{"compound": "Cs2GeF4Br2", "space_group": "I4/mmm", "method": "r²SCAN+SOC", "E_form [eV per atom]": -2.45}
{"compound": "ordered Ba0.5Ca0.5Au", "space_group": "P4/mmm", "method": "LAK", "E_form [eV per atom]": -0.84}
{"compound": "Y2Pt3AuAl2", "space_group": "P3m1", "method": "DFT-HSE06", "remark": "doubtful: it includes the strain energy of another functional's geometry", "E_form [eV per atom]": -1.22}
{"compound": "CaSn3Se4", "space_group": "Pm-3m", "method": "DFT-r2SCAN", "E_form [eV per atom]": -0.89}
{"compound": "ordered Sr1.5Ca0.5Zn", "space_group": "P4/mmm", "method": "DFT (LDA)", "E_form [eV per atom]": -0.11}
{"compound": "La4Ga3Si5", "space_group": "Cm", "method": "DFT-HSE06", "E_form [eV per atom]": -0.77}
{"compound": "Au2ZnGeS3Te", "space_group": "Cm", "method": "r²SCAN+SOC", "E_form [eV per atom]": -0.23}
{"compound": "Na2SrI4", "space_group": "C2/m", "method": "DFT-HSE06", "remark": "doubtful: it includes the strain energy of another functional's geometry", "E_form [eV per atom]": -1.67}
{"compound": "Nb2Mo4IrAl", "space_group": "Pm", "method": "DFT-PBEsol", "E_form [eV per atom]": -0.22}
{"compound": "YLaAgCu", "space_group": "F-43m", "method": "DFT-HSE06", "remark": "doubtful: it includes the strain energy of another functional's geometry", "E_form [eV per atom]": -0.23}
{"compound": "Nb2Ni4Al3Ge3", "space_group": "I4/mmm", "method": "r²SCAN+rVV10", "E_form [eV per atom]": -0.33}
{"compound": "Ag2NbAsO6", "space_group": "P-1", "method": "DFT-PBEsol", "E_form [eV per atom]": -1.39}